DFT results

- Ti$_{2}$AlN (space group P6$_{3}$/mmc), V_Ti–B complex, B coordinated by 4 Al and 5 Ti, one Al atom displaced from its own site onto the Ti sublattice: DFT (r2SCAN) (remark: not checked against measurements) binding energy E$_{b}$ between the vacancy and the B interstitial (zero-point vibrations omitted, positive if binding is favourable) 0.25 eV, E$_{bind}$(B_i–vacancy) incl. ZPE (attraction positive) 0.28 eV